Simulation summary

KLiCuPO₄ (space group #145)
functional: an optimally tuned hybrid (PBE-based, with a spin-orbit correction)
calculated difference between the minimum direct gap and the fundamental gap with the optimally tuned hybrid functional: 0.17 eV

Tl2Zr2O7 (space group Fd-3m)
functional: HSE06
calculated minimum direct band gap: 0.64 eV
bandgap calculated with spin–orbit coupling (SOC): 0.42 eV

NaBa₈Sr₆Gd(O₂)₁₆ (space group #1)
functional: r²SCAN
remark: the magnetic order is undecided
largest atomic magnetic moment: 6.86 μB
net magnetization: 0.11 T
energy gain of the FM state over the most stable alternative spin configuration: 0.0 meV per magnetic atom

Tm₄Si₂O₇S₃ (space group #141)
functional: r²SCAN
formation energy: -3.18 eV per atom

Zr₆SiSb₂ (space group #189), temperature: 1800
functional: PET-MAD, by classical dynamics
mean CLTE, 300 K to 1800 K (MD, universal potential): 7.6 ×10⁻⁶ K⁻¹

PbBiMn₂AlO₈ (space group #8)
functional: r²SCAN+rVV10
largest atomic magnetic moment: 2.45 μB
net magnetization: 0.00 T
energy gain of the FM state over the most stable alternative spin configuration: -5 meV per magnetic atom

Ba₄PtSe₃ (space group #221)
functional: r²SCAN+rVV10
incompressibility: 41 GPa

ordered In₀.₅Al₀.₅Cl₂ (space group #14)
functional: r²SCAN
single-particle level of the hole polaron measured from the VBM: 2.90 eV
energy gain upon hole self-trapping: 1.24 eV

BaPd4Al2Si2 (space group P4/mmm), (001) surface, another cut
functional: r²SCAN
surface energy σ: 1.05 J/m2

Cd₂BeTe₃ (space group #14)
functional: r²SCAN+rVV10
formation energy: -0.45 eV per atom

Ca₂HgAl (space group #225)
functional: r²SCAN
density ρ: 4.86 g/cc
energy above the lowest-energy combination of other phases: 62 meV atom⁻¹
cohesive energy (E_coh): 2.45 eV per atom
density of states at the Fermi level: 0.55 per eV per atom

K2CdOsO6 (space group Fm-3m)
functional: r²SCAN
formation energy: -1.43 eV per atom

AgZnAlTe₃ (space group #20), carriers: holes
functional: HSE06 with spin-orbit coupling where it matters, averaged at 300 K, over all directions
direction-averaged hole mass from HSE06: 0.52 m₀

Sr₂Pt₂Al (space group #43)
functional: r²SCAN
calculated band gap: 0.00 eV

Sc₃Ti₂Ge₃ (space group #63)
functional: r²SCAN
average energy of a set of vacancies: 1.82 eV

RbNb₃Mo₂O₁₄ (space group #166)
functional: HSE06
formation energy: -2.42 eV per atom

Na₂BiNbO₆ (space group #146)
functional: r²SCAN
density ρ: 5.43 g/cc
energy above the lowest-energy combination of other phases: 45 meV atom⁻¹
cohesive energy (E_coh): 4.74 eV per atom

SrY₃O₅ (space group #63)
functional: r²SCAN+rVV10
calculated band gap: 0.00 eV

MgBeAl₂Si₂N₆ (space group #8), Na in an interstitial position
functional: the study of a defect (r²SCAN, against HSE06's band edges)
E_f(defect) at EF = (EV + EC)/2 for the most favorable chemical potentials: 4.53 eV
sodium interstitial defect formation energy relative to the pure element, with the Fermi level at midgap: 4.53 eV

CsSbSe₂ (space group #2)
functional: an optimally tuned hybrid with spin-orbit coupling
calculated band gap: 2.74 eV

RbCuGaSb₂O₈ (space group #84)
functional: r²SCAN
volume: 12.6 Å3/atom

Bi₂₀Se₃ (space group #164)
functional: r²SCAN+D4
shear modulus: 16 GPa
E-modulus: 41 GPa

(001) PdCu₄₇Ge₆ surface (space group #1)
functional: r²SCAN
surface energy σ: 0.68 J/m2

In₃SbTe₂ (space group #164)
functional: r²SCAN
magnetization M: 0.00 μB per atom